Computed values

formula, space group, system, functional, remark, resonance frequency for phonon scattering [THz]
4H-SiC, P63mc, "Au on Si's site, 4H polytype, hexagonal (h) Si site, charge -1, 2 unpaired electrons", r²SCAN + T-matrix, not checked against measurements; the defect's scattering is probably a little low; a weak resonance can come from the cell's size; leaves out scattering by the defect's spin or reorientation; the force constants are rough; sensitive to a small gap between the defect's levels, 2.2